Simulation summary

Crystal, Space group, Case, Functional, Remark, Result
hydroxylated α-Al2O3(0001) slab carrying 15.3 bridging OH groups per square nanometre, -, "reaction O-H* + Ta(NtBu)(NMe2)3 → O-Ta(NtBu)(NMe2)2* + HNMe2 (first ligand exchange), cell area 1.37 nm²", r2SCAN+rVV10, -, "highest occupied level of the slab (before the step, relative to vacuum) -5.57 eV; lowest unoccupied level of the slab (before the step, relative to vacuum) -0.60 eV; change in the cell's outward dipole (at the transition state, from the surface before the step) -0.15 e Å"
CHCCHC* dissociation to CCHCC* + H* over Si-terminated HfSi(210) (lattice constants b < c < a), -, -, harmonic transition-state theory on rev-vdW-DF2, this method missed its lab check on barriers, "log10 of the forward rate constant in s⁻¹ (200 °C) 2.2; log10 of the forward rate constant in s⁻¹ (300 °C) 4.2; log10 of the forward rate constant in s⁻¹ (400 °C) 5.6; log10 of the backward rate constant in s⁻¹ (300 °C, per site at unit coverages) 7.9"
O at an interstitial site near the interface between (11-20)-oriented 4H-SiC and its SiO2 overlayer, -, "7.4 Å deep in the 4H-SiC at interface 2, 0 charge state bonded to 1 C + 1 Si, -2 charge state bonded to 4 Si", TASK, one site in one model; shallow levels aren't counted, stable charge with the Fermi level at the VBM of 4H-SiC 0.00 e; stable charge with the Fermi level at the CBM of 4H-SiC -2 e
pristine Mo(110), -, "Nb atom (in Cl2Nb; bonded to 2 Cl, and to 4 Mo of the surface) of reacted NbCl5 (split into Cl2Nb (on Mo) and 3 × Cl (on Mo)), adsorbed at an areal density of 0.89/nm²", r2SCAN ΔSCF on r2SCAN+rVV10 geometries, "its lab check passed, but had no case like this; its calibration, in a metal, may not carry over; other products may be lower; less sure for a transition metal in a compound", "core-level Nb 3d5/2 binding energy (from the Fermi level, calibrated to one measured line) 203.41 eV"
amorphous indium gallium zinc oxide with an atomic ratio of In:Ga:Zn = 1:1:2, -, "O atom (neighbours Ga at 1.83 Å (which has 4 O), Zn at 1.98 Å (4 O), In at 2.11 Å (5 O)), defect-free, melt-quenched sample 8, broadened by 1 eV, energy scale aligned to the experimental peak of ZnO", r2SCAN with half a core hole, such values missed their lab check; a learned potential made the glass, onset of the O K-edge absorption (where the cross-section reaches 0.25 Mb) 531.60 eV; centroid of the O K-edge absorption (over 528 to 548 eV) 538.89 eV; peak energy of the O K-edge absorption (1st of 2 peaks) 533.3 eV; peak energy of the O K-edge absorption (2nd of 2 peaks) 536.7 eV
β-Si3N4(0001) functionalized with 6.0 NH2 and 6.0 NH per square nanometer, -, "reaction N-H* + YCp3 → N-Y(C5H5)2* + CpH (first ligand exchange), cell area 1.50 nm²", r2SCAN+rVV10, not checked against measurements, "adsorption energy before reaction (negative if bound) -1.09 eV; reaction energy (from the separated reactants to the separated products) 0.66 eV; reaction energy (from the separated reactants to the separated products, at the best site found) 0.35 eV; reaction energy (from the separated reactants to the adsorbed products, before desorption) -0.02 eV; desorption energy of the gaseous product 0.68 eV"
"amorphous Si2N2O with 1.7 NH2, 3.4 OH and 3.4 NH per nm²", -, "etch step (*NH)(*O)SiF2 + HCl(g) → (*NH)SiClF2 + *OH (HCl breaking the Si-O back bond; once the site has reacted with 1 HF), at the Si that starts bonded to F at 1.58, F at 1.60, O at 1.62 and N at 1.68 Å, whose 1.62 Å bond breaks, 1.18 nm² cell", r2SCAN+rVV10, "a proton is already shared or passed in the adsorbed state; one patch of a glass that a learned potential made; one site of one small amorphous model; the surface is metastable, as it has a lower form", zero-point correction to the adsorption energy before reaction 0.13 eV
bare monoclinic ZrO2(001), -, "ordered monolayer of the alcohol C10H5F17O (R-OH → RO* + H*, R = 1H,1H,2H,2H-perfluorodecyl, H* on a surface anion)", rev-vdW-DF2, "not checked against measurements; the surface may rebuild to a lower form; a small difference, which magnifies errors; at one density or more, the reference surface relaxed to a lower form", "reaction energy per added molecule (on going from 1.86 to 2.48 per nm², negative if favourable) -2.5 eV"
4H-silicon carbide, -, "O–Sc defect pair (O_{i}–Sc_{Si}), 4H polytype, charge -1, Cs symmetry, local vibrational mode: the 2nd highest of 3, mostly of atoms other than the defect's O", DFT-r2SCAN, may lie within the host's longitudinal optical band, isotope shift of the harmonic wavenumber (¹³C in place of ¹²C at a C 1.41 Å from the defect's O) -26.7 cm-1
rock-salt magnesia, -, "substitutional C on the O site (C_{O}), M_tot = 1 μ_B at q = +5, M_tot = 0 μ_B at q = +4", HISS, "it has rearranged away from the named sites; one charge is never the lowest (negative U); an unsure charge correction; such barriers missed their lab check, and real ones can be far lower", classical capture barrier from the configuration-coordinate curves (hole capture at charge +4) 0.21 eV; Marcus capture barrier (hole capture at charge +4) 0.20 eV
hafnium monocarbide (100) surface, No. 225, "16.2 Å thick slab, relaxed (1×1) surface cell, cleaved between planes 2.32 Å apart, both surfaces terminated by Hf and C, Hf atom 0.08 Å below the topmost atom", DFT-r2SCAN, -, outward displacement from the bulk site -0.08 Å; lateral displacement from the bulk site 0.00 Å; Bader charge 1.99 e; shortest Hf-C distance 2.219 Å
bare AlN(10-10), -, "ordered monolayer of the carboxylic acid C12H24O3 (R-COOH → RCOO* + H*, R = 11-hydroxyundecyl, H* on a surface anion), 2.59 molecules per nm², 2 per cell", rev-vdW-DF2, -, number of gauche bonds in the tails 1 per cell; mean number of bonds to the surface 2 per molecule; mean bond length from the molecule's O to the surface's Al 1.88 Å
gas-phase dissociative electron attachment e⁻ + Nb(O)H(OiPr)2 → NbO(OiPr)2⁻ + H, -, -, PBE0-D3(BJ)//ωB97X-D3(BJ), not checked against measurements, thermochemical threshold energy at 0 K 2.31 eV
TiSi, Pnma, "Br migration by the interstitial mechanism, at rest Br takes a site of Si and pushes that atom out", DFT-r2SCAN, "not checked against measurements; the lowest interstitial has a host atom off its site, which may take a high barrier to reach; in the undisturbed crystal it would dissolve less, bind to vacancies more strongly and perhaps move faster; the small cell strains the interstitial, raising its energy; the small cell strains the saddle, raising its energy; reaching this path from the most stable site may cost more", migration barrier for diffusion in three dimensions (without zero-point energy) 1.78 eV; migration barrier for diffusion in three dimensions (with zero-point energy) 1.77 eV
α-cristobalite SiO2(101) with 4.9 single silanols per nm², -, "reaction O-VO(OiPr)2* → O-VO(OH)(OiPr)* + MeCH=CH2 (alkene elimination; following O-H* + VO(OiPr)3 → O-VO(OiPr)2* + iPrOH; the grafted V is bonded to one O of the surface), 1.63 nm² cell", ωB97M-V//r2SCAN+rVV10, not checked against measurements, "reaction energy (to the separated products) 1.24 eV; reaction energy (to the separated products, at the best site found) 0.97 eV; reaction energy (to the adsorbed products, before desorption) 0.76 eV; desorption energy of the gaseous product 0.47 eV"
H3PO4-assisted hydrolysis of the Si-O bond of Si(OH)F2-OH in aqueous solution, -, "1 M etchant, 3 more waters treated explicitly, associative channel", ωB97M-V/C-PCM//B3LYP-D4, this method missed its lab check, "Gibbs energy barrier at 25 °C (largest rise from the reactants or any minimum reached first) 47.9 kJ/mol; log10 of the Eyring rate per bond in s⁻¹ (25 °C, 1 mol/L of etchant) 4.4"
interstitial hydrogen in amorphous indium tungsten zinc oxide (In:W:Zn = 3:1:2), -, mean across samples, DFT-HSE06, "a learned potential made the glass; not checked against measurements; the RPA puts such levels lower in energy; single trapped electrons weren't searched, and may be lower in hybrids", "transition level below conduction band (+1/-1, between each charge's most stable site, counting only the hydride at -1) -0.35 eV; transition level below conduction band (+1/-1, between each charge's most stable site) 0.10 eV"
H transfer to the surface (Ni(CH2CHCH2)2* → Ni(CH2CHCH2)(CH2CHCH)* + H*) on the Si-terminated NiSi2(111) slab with a preadsorbed Cl layer of 7.8 atoms nm⁻², -, supercell area of 1.15 nm², rev-vdW-DF2, "this method missed its lab check on clean surfaces' barriers; it may split as it lands; the surface itself rearranges; the layer rearranges into a higher form than its reference, and a lower one may exist", activation barrier from the adsorbed reactant 2.14 eV
OH dissociation (OH* → H* + O*) on Al/Rh-terminated RhAl(110) carrying 8.9 preadsorbed O per square nanometre, -, supercell area of 1.01 nm², harmonic transition-state theory on r2SCAN+rVV10//rev-vdW-DF2, "the same calculation in rev-vdW-DF2 missed its lab check on clean surfaces' barriers; the surface itself rearranges; the barrier may be too high, as the path starts above the reactants' lowest state; the layer rearranges into a higher form than its reference, and a lower one may exist; may include a further rebuilding of the surface", log10 of the forward rate constant in s⁻¹ (200 °C) -6.1; log10 of the forward rate constant in s⁻¹ (300 °C) -2.9; log10 of the forward rate constant in s⁻¹ (400 °C) -0.6
"diamond(100)-(2×1), with one H on each dimer atom, after replacing 11.9 H per nm² by Br", -, 1.01 nm² cell, r2SCAN+rVV10, "a rebuilt layer, which a real surface needn't reach", mean Bader charge before the modification (lifted surface C bonded to 1 Br of the added atoms) 0.01 e; mean Bader charge after the modification (lifted surface C bonded to 1 Br of the added atoms) -0.05 e; mean length of the intact back bonds to C before the modification (lifted surface C bonded to 1 Br of the added atoms) 1.538 Å; mean length of the intact back bonds to C after the modification (lifted surface C bonded to 1 Br of the added atoms) 1.420 Å
reaction [CH3][N]1[SiH2]2[N]([CH3])[C]12[CH3]* → [CH3][N]1[SiH]2[N]([CH3])[C]12[CH3]* + H* on Ni/Si-terminated NiSi(010) (axes b < a < c), -, -, harmonic transition-state theory on optB88-vdW//rev-vdW-DF2, the same calculation in rev-vdW-DF2 missed its lab check on barriers; a pose with a barely broken bond is lower, "log10 of the backward rate constant in s⁻¹ (300 °C, per site at unit coverages) 7.9"
Cl substituting for Ni at the coincidence interface of Si-terminated NiSi2(111) with O-terminated α-quartz SiO2(0001), -, "0.88 nm² of interface per solute atom, surface cell ratio 7:4, relative rotation 19.1°, residual SiO2 strain 2.4% / 2.4%", RPBE, "not checked against measurements; an idealized interface, with no sites tried inside the SiO2; the partner has distorted; the solute relaxes over 1 Å off that site", segregation energy from a substitutional site in bulk NiSi2 (negative if bound) (most stable site) -5.06 eV
polar orthorhombic (Pca21) Hf0.5Zr0.5O2 with Si on 6.25% of the cation sites and uncompensated vacancies on 1.56% of the O sites, -, "stress-free, one quasi-random Hf15Zr15Si2O63 cell, uniform polarization reversal with oxygen crossing the cation planes, through Pbcm", HSE06 on r2SCAN+rVV10 geometries, not checked against measurements, switching barrier 213.1 meV per formula unit
extra scandium atom in organosilicate glass (SiCOH) with one methyl group per three Si, -, averaged over the lowest-energy site in each cell, DFT-r2SCAN, not checked against measurements; the glass is a bond-switching model, transition level above valence band (+2/+1) 2.03 eV; transition level above valence band (+1/0) 4.63 eV
H-passivated Ge(111) (one H per top-layer Ge), -, "recoil ejection of Ge from the surface, surface-normal outward recoil, Ge with 4 Ge-Ge bonds to the surface, 2.34 Å below the topmost atom, lateral cell 1.25 nm², 0 K", r2SCAN molecular dynamics, "this method missed its lab check on differences between elements' cohesive energies; from the kinematics of one elastic head-on hit from behind, so not a sputtering threshold", minimum He ion energy to give the threshold recoil 54.7 eV; minimum Ne ion energy to give the threshold recoil 15.9 eV; minimum Ar ion energy to give the threshold recoil 11.8 eV; minimum Kr ion energy to give the threshold recoil 10.9 eV; minimum Xe ion energy to give the threshold recoil 11.8 eV; minimum electron energy to give the threshold recoil 281 keV
NiPr2⁺ (rearranged structure) + SnCl3⁻ ion-pair channel of electron collisions with SnCl3(NiPr2) in the gas phase, -, -, ωB97M-V//ωB97X-D3(BJ), not checked against measurements, thermochemical threshold energy at 0 K 3.05 eV
amorphous In-Zn oxide (In:Zn = 1:2), -, "O atom (neighbours Zn at 1.96 Å (which has 5 O), Zn at 1.97 Å (4 O), In at 2.13 Å (6 O), In at 2.25 Å (6 O)), defect-free, quenched sample 5", LAK ΔSCF on r2SCAN geometries, not checked against measurements; a learned potential made the glass, core-level O 1s binding-energy shift (relative to its element's mean in the defect-free film) -0.48 eV
rutile stannic oxide, No. 136, "substitutional Se on the O site (Se_{O}), charge state 0, optimized geometry with off-center Se, 1E20 defects/cc, directional average", r2SCAN + T-matrix and Boltzmann transport, this method missed its lab check, lattice thermal conductivity at 300 K (with only the defect's mass change) 42.1 W/(m K); lattice thermal conductivity at 300 K (with only the defect's force-constant change) 33.5 W/(m K)
gas-phase dissociative electron attachment e⁻ + Rh(iPr-amd)(C2H4) → Rh(iPr-amd)⁻ + C2H4, -, "iPr-amd: N,N'-diisopropylacetamidinato", r2SCAN-D4//ωB97X-D3(BJ), not checked against measurements; a ground state's spin is unsure, thermochemical threshold energy at 0 K 1.65 eV
the reaction TiBr* + H* → Ti* + HBr* on Si/Ti-terminated C54-TiSi2(131) (axes a < b < c), -, -, RPBE//rev-vdW-DF2, "no saddle, and the path may rise further; the top lies below the separated reactants or products", energy of the proposed path's top above the separately adsorbed reactants 1.97 eV
copper, No. 225, "substitutional Mn-S pair (both on Cu sites), supercell size: 108 sites", PBEsol on rescaled r2SCAN geometries, the same calculation in r2SCAN missed its lab check on indium's pairs in Cu and Ag, "binding energy (of the most stable configuration found, positive if they attract) 0.115 eV"
cleavage of the Ga–O bond by H3PO4 in water for the GaCl2(H2O)-OGa(OH)2(H2O) cluster model of Ga2O3, -, "3 additional explicit waters, etchant concentration 1 mol/L, via initial coordination of the entering group to the metal", PBE0-D3(BJ)/SMD//B3LYP-D4, "this method missed its lab check; the change with temperature is unreliable; a structure keeps a stray imaginary mode; the metal has fewer neighbors than in many solids, so may react far more easily than its film; the metal may hold too few waters; ωB97M-V's barriers on metals are below measured ones; forms with a further bridge, which can be much lower, were left out", "log10 of the Eyring rate per bond in s⁻¹ (80 °C, 1 mol/L of etchant) 7.1; log10 of the Eyring rate per bond in s⁻¹ (160 °C, 1 mol/L of etchant) 7.9"